Computed values

Task: estimate the PBEsol result for a neutral Ti monovacancy (VTi) in ilmenite magnesium titanate (40 atoms/cell).
Answer: total spin moment m$_{s}$ of the cell 4.001 μ_B and largest atomic spin magnetic moment 0.574 μ_B